formula, space group, case, method, result, lab value
rhombohedral Cu2PtLa, "R3m, #160", -, PET-OMat-S (machine-learned potential), elastic constant C44 22.76 GPa; highest zone-centre vibration of the computed cell 209.3 cm⁻¹; Poisson's ratio (Hill average) 0.343; longitudinal speed of sound in a polycrystal 3.495 km/s; transverse speed of sound in a polycrystal 1.710 km/s; elastic Debye temperature 211.6 K, -
rhombohedral Pb2SrBaBr2, "R-3m, #166", periodic 2/2 multilayer, SevenNet-l3i5 (machine-learned potential), elastic constant C44 12.71 GPa; Poisson's ratio (Hill average) 0.407; longitudinal speed of sound in a polycrystal 2.277 km/s; transverse speed of sound in a polycrystal 0.902 km/s; elastic Debye temperature 90.91 K, -
hexagonal BiSeI, "P63mc, #186", -, PET-OMat-S+D3(BJ) (machine-learned potential), elastic constant C44 9.52 GPa; Poisson's ratio (Hill average) 0.265, -
trigonal Bi2O3, "P-3m1, #164", -, HSE06, elastic constant C44 41.61 GPa; Poisson's ratio (Hill average) 0.400; longitudinal speed of sound in a polycrystal 4.067 km/s; transverse speed of sound in a polycrystal 1.660 km/s; elastic Debye temperature 225.8 K, "Bi2O3 (α, P21/c): Debye temperature 316 K"
tetragonal ZnAu2GeTe4, "I-4, #82", -, PET-OMat-S (machine-learned potential), elastic constant C44 24.02 GPa; highest zone-centre vibration of the computed cell 190.7 cm⁻¹; Poisson's ratio (Hill average) 0.325; longitudinal speed of sound in a polycrystal 3.118 km/s; transverse speed of sound in a polycrystal 1.586 km/s; elastic Debye temperature 168.5 K, -
tetragonal In2Mg4CaSrO2, "P4/mmm, #123", periodic 1/1 multilayer, MACE-MPA-0 (machine-learned potential), elastic constant C44 41.39 GPa; Poisson's ratio (Hill average) 0.287, -
tetragonal VGaO4, "I-4, #82", -, SevenNet-l3i5+D3(BJ) (machine-learned potential), elastic constant C44 7.39 GPa; Poisson's ratio (Hill average) 0.100, -
trigonal AgPt2, "P-3m1, #164", -, MACE-MPA-0 (machine-learned potential), elastic constant C44 35.23 GPa; Poisson's ratio (Hill average) 0.369; longitudinal speed of sound in a polycrystal 3.887 km/s; transverse speed of sound in a polycrystal 1.772 km/s; elastic Debye temperature 234.9 K, -
MnPd4Ni3, I4/mmm, -, PET-OMat-S (machine-learned potential), elastic constant C44 96.41 GPa; highest zone-centre vibration of the computed cell 237.8 cm⁻¹; Poisson's ratio (Hill average) 0.321; longitudinal speed of sound in a polycrystal 4.862 km/s; transverse speed of sound in a polycrystal 2.495 km/s; elastic Debye temperature 349.0 K, -
trigonal LuGdO3, "P-3m1, #164", periodic 2/2 multilayer, MACE-MPA-0 (machine-learned potential), elastic constant C44 75.49 GPa; Poisson's ratio (Hill average) 0.380; longitudinal speed of sound in a polycrystal 4.737 km/s; transverse speed of sound in a polycrystal 2.082 km/s; elastic Debye temperature 293.6 K, -